CsHgBiF<sub>6</sub> [P312] by r²SCAN+SOC => mean electron mass 2.95 m_e